W5Al [C2/m] was studied in DFT (PBEsol), where its volume equals 15.5 Å³/atom.